formula, case, method, remark, result
unsupported 6-cation-layer Hf0.5Zr0.5O2 (001) slab cleaved from the monoclinic P21/c phase, "alternating planes of hafnium and zirconium, uptake of 2 HF per 27 Å² cell on each face", r²SCAN+rVV10, not checked against measurements; sensitive to the arrangement of H, mean bond length of OH bound to 2 cations (at the face with the lower vacuum level) 2.13 Å; mean Bader charge of OH bound to 2 cations (at the face with the lower vacuum level) -0.65 e
reaction Ni(Cp)* → Ni(cyclo[CCHCHCHCH])* + H* on Al-terminated Ni2Al3(10-11), -, optB88-vdW//rev-vdW-DF2, the same calculation in rev-vdW-DF2 missed its lab check, activation barrier from the adsorbed reactant 1.60 eV
a-InGaO (In:Ga = 2:1), "O atom (bonded to 3 In; 1.54 Å from the defect) at an O vacancy (charge +2; the missing O was bonded to 3 In; nearest metals In at 1.8 Å, In at 2.1 Å, In at 2.5 Å, In at 3.3 Å and Ga at 3.3 Å)", DFT-r2SCAN, such values missed their lab check; a learned potential made the glass; includes a lasting rearrangement of the glass, quadrupole coupling C_Q of ¹⁷O 5.05 MHz; field-gradient asymmetry η 0.60
SiH2(NHtBu)2 adsorbed on bare MgO(100), molecularly adsorbed at 0.71 per nm², ωB97M-V//r²SCAN+rVV10, not checked against measurements, adsorption energy (negative if bound) -1.75 eV
gaseous GeClI3, name: chlorotriiodogermane, G0W0@ωB97X-D3(BJ)//ωB97X-D3(BJ), not checked against measurements, "binding energy of occupied level 7 (counted from the highest, with levels of like energy grouped) 21.6 eV; binding energy of occupied level 8 (counted from the highest, with levels of like energy grouped) 22.6 eV; binding energy of occupied level 9 (counted from the highest, with levels of like energy grouped) 25.6 eV"
Mg3 cluster on Ta(110), "lowest-lying isomer found, unreacted with the support", RPBE, the same calculation in r2SCAN+rVV10 missed its lab check, binding energy per atom against isolated adatoms (positive if bound) -0.02 eV; energy to detach one atom as an isolated adatom -0.04 eV; energy per atom relative to the bulk metal -0.36 eV; binding energy per atom against free atoms (positive if bound) 1.69 eV
Si-H bond oxidation by HO2⁻ in water (Si cluster model Si(SiH3)3-H), "1 M etchant, +4 explicit H2O, multi-step oxidation", ωB97M-V/SMD//B3LYP-D4, "this method missed its lab check; probably too high, as this functional overestimates saddles with a long O-O bond", "electronic energy of the second transition state relative to the separated reactants (H-O forms, Si-H breaks and O-O breaks) 49.4 kJ/mol"
aqueous cleavage of the Si-N bond of SiCl(OH)2-NHSiH3 (a cluster model of nitride with leftover Cl) by HF with H3PO4, "3 more waters included explicitly, 1 mol dm⁻³ etchant with its components already associated, proceeds associatively, not by the lowest path found", PBE0-D3(BJ)/SMD//B3LYP-D4, this method missed its lab check; ωB97M-V's Si-N barriers are far below those from measured etch rates, Gibbs energy barrier at 25 °C (largest rise from the reactants or any minimum reached first) 51.2 kJ/mol